interstitial H in amorphous Sn-Zn oxide (Sn:Zn = 1:2), charge -1, with H bonded to Zn at 1.65 Å, Zn at 1.89 Å, Zn at 2.23 Å, and 2.40 Å from the nearest O by r2SCAN (remark: a learned potential made the glass; this method's wavenumbers just missed their lab check) → highest harmonic wavenumber of H 1385 cm-1, Bader charge of H -0.45 e
a-In-Zn-O (In:Zn = 5:1) containing an H_i defect, H bound to a pair of In atoms at distances of 1.79 and 2.24 Å, q = -1, no O closer to H than the one at 2.31 Å by r2SCAN (remark: a learned potential made the glass; this method's wavenumbers just missed their lab check) → highest harmonic wavenumber of H 1529 cm-1, Bader charge of H -0.41 e
a-In-Nb-O (In:Nb = 5:1) containing an H_i defect, H bound to a pair of In atoms at distances of 1.75 and 2.13 Å, q = -1, no O closer to H than the one at 2.50 Å by r2SCAN (remark: a learned potential made the glass; this method's wavenumbers just missed their lab check) → highest harmonic wavenumber of H 1758 cm-1, Bader charge of H -0.40 e
a-In-Ge-O (In:Ge = 5:1) containing an H_i defect, H bound to a pair of In atoms at distances of 1.89 and 2.00 Å, q = -1, no O closer to H than the one at 2.72 Å by r2SCAN (remark: a learned potential made the glass; this method's wavenumbers just missed their lab check) → highest harmonic wavenumber of H 1361 cm-1, Bader charge of H -0.46 e
a-SnO<sub>2</sub> with interstitial H, total charge -1, r(Sn–H) = 1.69 Å, r(H···O) = 2.20 Å to the nearest O by r2SCAN (remark: a learned potential made the glass; this method's wavenumbers just missed their lab check) → highest harmonic wavenumber of H 1968 cm-1, Bader charge of H -0.25 e
an O vacancy holding one H in amorphous In-Mg-Zn oxide (In:Mg:Zn = 3:1:2), charge -1, with H bonded to Zn at 1.69 Å, In at 1.86 Å, and 2.70 Å from the nearest O by r2SCAN (remark: a learned potential made the glass; this method's wavenumbers just missed their lab check) → highest harmonic wavenumber of H 1569 cm-1, Bader charge of H -0.47 e
interstitial H in amorphous In-Ga-Sn oxide (In:Ga:Sn = 4:1:1), charge -1, with H bonded to Ga at 1.83 Å, In at 1.87 Å, and 2.54 Å from the nearest O by r2SCAN (remark: a learned potential made the glass; this method's wavenumbers just missed their lab check) → highest harmonic wavenumber of H 1424 cm-1, Bader charge of H -0.46 e
an O vacancy holding one H in amorphous In-Hf-Zn oxide (In:Hf:Zn = 3:1:2), charge -1, with H bonded to In at 1.85 Å, In at 2.03 Å, and 2.85 Å from the nearest O by r2SCAN (remark: a learned potential made the glass; this method's wavenumbers just missed their lab check) → highest harmonic wavenumber of H 1441 cm-1, Bader charge of H -0.48 e
one H atom captured in an O vacancy in a-InWZnO_x (In:W:Zn = 3:1:2), total charge -1, r(In–H) = 1.74 Å, r(H···O) = 2.73 Å to the nearest O by r2SCAN (remark: a learned potential made the glass; this method's wavenumbers just missed their lab check) → highest harmonic wavenumber of H 1710 cm-1, Bader charge of H -0.39 e
a-In-Sn-O (In:Sn = 5:1) containing an H_i defect, one H–Sn bond (1.79 Å) and one H–In bond (1.95 Å), first O neighbour of H at 2.40 Å, defect in the -1 charge state by r2SCAN (remark: a learned potential made the glass; this method's wavenumbers just missed their lab check) → highest harmonic wavenumber of H 1728 cm-1, Bader charge of H -0.45 e
V_O+H complex in a-InWO with In:W = 5:1, net charge -1, H bridging three In atoms at 2.03, 2.09 and 2.32 Å, minimum H–O separation 2.51 Å by r2SCAN (remark: a learned potential made the glass; this method's wavenumbers just missed their lab check) → highest harmonic wavenumber of H 1090 cm-1, Bader charge of H -0.54 e